Simulation summary

| Compound | Symmetry | Case | Method | Remark | Vacancy trapping energy of interstitial bromine neglecting zero-point energy (positive when trapping is favorable) [eV] | Br–vacancy binding energy (relative to interstitial Br, positive for attraction, with r2SCAN ZPE correction) [eV] |
|---|---|---|---|---|---|---|
| IrAl | Pm-3m, no. 221 | one Br atom captured by the Al monovacancy, Br next to 8 Ir and 6 Al | RPBE on rescaled r²SCAN geometries | not checked against measurements; the real crystal is probably full of vacancies, unlike this ideal one; the small cell strains the interstitial, raising its energy | 5.09 | 5.11 |